PET-OMat-S (machine-learned potential) run on trigonal Pb3Mg3SSe5 in No. 156 finished: elastic stiffness c44 = 36.50 GPa, Poisson's ratio (Voigt–Reuss–Hill average) = 0.269, aggregate compressional wave velocity VP = 3.840 km s⁻¹, transverse sound velocity vt of the polycrystalline aggregate = 2.159 km s⁻¹, Debye temperature from elastic constants = 245.3 K
SevenNet-l3i5 (machine-learned potential) run on tetragonal Pb4MgSeTe4 in No. 139 finished: elastic stiffness c44 = 9.32 GPa, Poisson's ratio (Voigt–Reuss–Hill average) = 0.270, aggregate compressional wave velocity VP = 2.869 km s⁻¹, transverse sound velocity vt of the polycrystalline aggregate = 1.611 km s⁻¹, Debye temperature from elastic constants = 166.1 K
PET-OMat-S (machine-learned potential) run on tetragonal Sr2BiI in No. 123 finished: elastic stiffness c44 = 9.52 GPa, Poisson's ratio (Voigt–Reuss–Hill average) = 0.267, aggregate compressional wave velocity VP = 2.851 km s⁻¹, transverse sound velocity vt of the polycrystalline aggregate = 1.607 km s⁻¹, Debye temperature from elastic constants = 155.3 K
SevenNet-l3i5 (machine-learned potential) run on tetragonal Al4CN2O in No. 121 finished: elastic stiffness c44 = 120.1 GPa, Poisson's ratio (Voigt–Reuss–Hill average) = 0.283, aggregate compressional wave velocity VP = 9.670 km s⁻¹, transverse sound velocity vt of the polycrystalline aggregate = 5.323 km s⁻¹, Debye temperature from elastic constants = 792.6 K
MACE-MPA-0 (machine-learned potential) run on Sc4RhAu2Ga in R-3m finished: elastic stiffness c44 = 29.20 GPa, Poisson's ratio (Voigt–Reuss–Hill average) = 0.322, aggregate compressional wave velocity VP = 4.014 km s⁻¹, transverse sound velocity vt of the polycrystalline aggregate = 2.055 km s⁻¹, Debye temperature from elastic constants = 257.3 K
MACE-MPA-0 (machine-learned potential) run on HfNi6Ge6 in P6/mmm finished: elastic stiffness c44 = 60.35 GPa, Poisson's ratio (Voigt–Reuss–Hill average) = 0.295, aggregate compressional wave velocity VP = 5.221 km s⁻¹, transverse sound velocity vt of the polycrystalline aggregate = 2.814 km s⁻¹, Debye temperature from elastic constants = 390.8 K
PET-OMAD-S (machine-learned potential) run on tetragonal SnGe3C6 in No. 119 finished: elastic stiffness c44 = 125.2 GPa, Poisson's ratio (Voigt–Reuss–Hill average) = 0.240, empirical-model Hv = 16.73 GPa, aggregate compressional wave velocity VP = 7.355 km s⁻¹, transverse sound velocity vt of the polycrystalline aggregate = 4.301 km s⁻¹, Debye temperature from elastic constants = 632.2 K
PET-OMat-S (machine-learned potential) run on tetragonal CoPd2Ni2 in No. 107 finished: elastic stiffness c44 = 102.4 GPa, Poisson's ratio (Voigt–Reuss–Hill average) = 0.314, aggregate compressional wave velocity VP = 5.215 km s⁻¹, transverse sound velocity vt of the polycrystalline aggregate = 2.717 km s⁻¹, Debye temperature from elastic constants = 387.6 K
PET-OMat-S (machine-learned potential) run on tetragonal La5Ga2Sn in No. 140 finished: elastic stiffness c44 = 18.74 GPa, Poisson's ratio (Voigt–Reuss–Hill average) = 0.332, aggregate compressional wave velocity VP = 3.045 km s⁻¹, transverse sound velocity vt of the polycrystalline aggregate = 1.528 km s⁻¹, Debye temperature from elastic constants = 162.5 K
PET-MAD-S 1.6 (machine-learned potential) run on Pt2Cd2SeTe3 in I4/mmm finished: elastic stiffness c44 = 8.36 GPa, Poisson's ratio (Voigt–Reuss–Hill average) = 0.371
MACE-MPA-0 (machine-learned potential) run on tetragonal CrAuPd6 in No. 123 (remark: not the ground state) finished: elastic stiffness c44 = 81.39 GPa, Poisson's ratio (Voigt–Reuss–Hill average) = 0.334, aggregate compressional wave velocity VP = 4.262 km s⁻¹, transverse sound velocity vt of the polycrystalline aggregate = 2.127 km s⁻¹, Debye temperature from elastic constants = 284.4 K
PET-OMat-S (machine-learned potential) run on rhombohedral Rh3Te2 in No. 155 finished: elastic stiffness c44 = 26.87 GPa, Poisson's ratio (Voigt–Reuss–Hill average) = 0.379, aggregate compressional wave velocity VP = 3.947 km s⁻¹, transverse sound velocity vt of the polycrystalline aggregate = 1.741 km s⁻¹, Debye temperature from elastic constants = 213.8 K
PET-MAD-S 1.6 (machine-learned potential) run on tetragonal RbLiHgTe2 in No. 119, cell parameters taken from CsLiHgTe2 finished: elastic stiffness c44 = 4.82 GPa, Poisson's ratio (Voigt–Reuss–Hill average) = 0.274, aggregate compressional wave velocity VP = 2.206 km s⁻¹, transverse sound velocity vt of the polycrystalline aggregate = 1.231 km s⁻¹, Debye temperature from elastic constants = 125.7 K
SevenNet-l3i5+D3(BJ) (machine-learned potential) run on tetragonal Mg2SnTe4 in No. 121 (remark: doubtful: it relaxed to a cell whose proportions differ from the given one's by over 8%) finished: elastic stiffness c44 = 17.92 GPa, Poisson's ratio (Voigt–Reuss–Hill average) = 0.268, aggregate compressional wave velocity VP = 2.465 km s⁻¹, transverse sound velocity vt of the polycrystalline aggregate = 1.387 km s⁻¹, Debye temperature from elastic constants = 142.9 K
PET-OMat-S (machine-learned potential) run on trigonal Zn6STe5 in No. 156 finished: elastic stiffness c44 = 17.64 GPa, Poisson's ratio (Voigt–Reuss–Hill average) = 0.301, aggregate compressional wave velocity VP = 3.703 km s⁻¹, transverse sound velocity vt of the polycrystalline aggregate = 1.974 km s⁻¹, Debye temperature from elastic constants = 216.3 K
CHGNet 0.3.0 (machine-learned potential) run on rhombohedral NiGaGe2O6 in No. 146 finished: elastic stiffness c44 = 37.02 GPa, Poisson's ratio (Voigt–Reuss–Hill average) = 0.355, aggregate compressional wave velocity VP = 6.033 km s⁻¹, transverse sound velocity vt of the polycrystalline aggregate = 2.857 km s⁻¹, Debye temperature from elastic constants = 437.6 K
PET-OMat-S (machine-learned potential) run on trigonal NaAcFeH6 in No. 156 finished: elastic stiffness c44 = 14.62 GPa, Poisson's ratio (Voigt–Reuss–Hill average) = 0.264, aggregate compressional wave velocity VP = 3.900 km s⁻¹, transverse sound velocity vt of the polycrystalline aggregate = 2.208 km s⁻¹, Debye temperature from elastic constants = 333.5 K
PET-OMat-S (machine-learned potential) run on tetragonal HfRh in No. 123, cell parameters taken from TiRh finished: elastic stiffness c44 = 97.61 GPa, Poisson's ratio (Voigt–Reuss–Hill average) = 0.387, aggregate compressional wave velocity VP = 5.289 km s⁻¹, transverse sound velocity vt of the polycrystalline aggregate = 2.275 km s⁻¹, Debye temperature from elastic constants = 310.6 K [experimental value: unstrained HfRh (phase not stated): Debye temperature 270 K (calorimetric, annealed 3 h at 1600 C)]
GGA-PBEsol run on tetragonal Y4CPb2 in No. 139 finished: elastic stiffness c44 = 23.87 GPa, Poisson's ratio (Voigt–Reuss–Hill average) = 0.253, aggregate compressional wave velocity VP = 4.142 km s⁻¹, transverse sound velocity vt of the polycrystalline aggregate = 2.384 km s⁻¹, Debye temperature from elastic constants = 266.9 K
PET-OMat-S (machine-learned potential) run on tetragonal Hf8NiCu3 in No. 123 finished: elastic stiffness c44 = 65.06 GPa, Poisson's ratio (Voigt–Reuss–Hill average) = 0.315, aggregate compressional wave velocity VP = 3.872 km s⁻¹, transverse sound velocity vt of the polycrystalline aggregate = 2.013 km s⁻¹, Debye temperature from elastic constants = 253.4 K
MACE-MPA-0 (machine-learned potential) run on tetragonal FePt3Pd12 in No. 123 finished: elastic stiffness c44 = 89.84 GPa, Poisson's ratio (Voigt–Reuss–Hill average) = 0.344, aggregate compressional wave velocity VP = 4.443 km s⁻¹, transverse sound velocity vt of the polycrystalline aggregate = 2.170 km s⁻¹, Debye temperature from elastic constants = 292.7 K
SevenNet-0 (machine-learned potential) run on tetragonal Sc2PtAl4Sn2 in No. 139 finished: elastic stiffness c44 = 7.54 GPa, Poisson's ratio (Voigt–Reuss–Hill average) = 0.406, aggregate compressional wave velocity VP = 4.147 km s⁻¹, transverse sound velocity vt of the polycrystalline aggregate = 1.647 km s⁻¹, Debye temperature from elastic constants = 204.2 K
PET-OMAD-S (machine-learned potential) run on hexagonal LiBa2AuAs2 in No. 187 finished: elastic stiffness c44 = 27.62 GPa, Poisson's ratio (Voigt–Reuss–Hill average) = 0.240, aggregate compressional wave velocity VP = 3.595 km s⁻¹, transverse sound velocity vt of the polycrystalline aggregate = 2.103 km s⁻¹, Debye temperature from elastic constants = 232.9 K
PET-OMat-S (machine-learned potential) run on trigonal SrNi2O6 in No. 162 finished: elastic stiffness c44 = 51.04 GPa, Poisson's ratio (Voigt–Reuss–Hill average) = 0.335, aggregate compressional wave velocity VP = 5.589 km s⁻¹, transverse sound velocity vt of the polycrystalline aggregate = 2.788 km s⁻¹, Debye temperature from elastic constants = 400.4 K
PET-OMat-S (machine-learned potential) run on tetragonal IrNi2Cu2Al5 in No. 99 finished: elastic stiffness c44 = 98.57 GPa, Poisson's ratio (Voigt–Reuss–Hill average) = 0.327, aggregate compressional wave velocity VP = 5.576 km s⁻¹, transverse sound velocity vt of the polycrystalline aggregate = 2.826 km s⁻¹, Debye temperature from elastic constants = 402.7 K
MACE-MPA-0 (machine-learned potential) run on tetragonal NbTiN in No. 129 finished: elastic stiffness c44 = 83.19 GPa, Poisson's ratio (Voigt–Reuss–Hill average) = 0.293, aggregate compressional wave velocity VP = 7.070 km s⁻¹, transverse sound velocity vt of the polycrystalline aggregate = 3.824 km s⁻¹, Debye temperature from elastic constants = 542.3 K
Stillinger-Weber (force field) run on rhombohedral Zn7Se6Te in No. 160 finished: elastic stiffness c44 = 24.33 GPa, Poisson's ratio (Voigt–Reuss–Hill average) = 0.314, aggregate compressional wave velocity VP = 4.619 km s⁻¹, transverse sound velocity vt of the polycrystalline aggregate = 2.404 km s⁻¹, Debye temperature from elastic constants = 278.9 K
SevenNet-0 (machine-learned potential) run on Rh3Ag2In in P4/mmm finished: elastic stiffness c44 = 75.26 GPa, Poisson's ratio (Voigt–Reuss–Hill average) = 0.383
SevenNet-l3i5 (machine-learned potential) run on tetragonal Mn3Co4Pb in No. 123 (remark: doubtful: it relaxed to a cell whose proportions differ from the given one's by over 8%) finished: elastic stiffness c44 = 123.3 GPa, Poisson's ratio (Voigt–Reuss–Hill average) = 0.315, aggregate compressional wave velocity VP = 4.625 km s⁻¹, transverse sound velocity vt of the polycrystalline aggregate = 2.405 km s⁻¹, Debye temperature from elastic constants = 338.3 K
SevenNet-0 (machine-learned potential) run on rhombohedral nickel(II) hexachlorostannate(IV) in No. 148 finished: elastic stiffness c44 = 23.45 GPa, Poisson's ratio (Voigt–Reuss–Hill average) = 0.149, aggregate compressional wave velocity VP = 3.660 km s⁻¹, transverse sound velocity vt of the polycrystalline aggregate = 2.351 km s⁻¹, Debye temperature from elastic constants = 266.7 K
Stillinger-Weber (force field) run on Cd2ZnS2Te in P3m1 finished: elastic stiffness c44 = 29.49 GPa, Poisson's ratio (Voigt–Reuss–Hill average) = 0.293, aggregate compressional wave velocity VP = 4.645 km s⁻¹, transverse sound velocity vt of the polycrystalline aggregate = 2.514 km s⁻¹, Debye temperature from elastic constants = 282.9 K
SevenNet-l3i5 (machine-learned potential) run on Fe6N in P-31m finished: elastic stiffness c44 = 59.75 GPa, Poisson's ratio (Voigt–Reuss–Hill average) = 0.348, aggregate compressional wave velocity VP = 5.843 km s⁻¹, transverse sound velocity vt of the polycrystalline aggregate = 2.822 km s⁻¹, Debye temperature from elastic constants = 427.2 K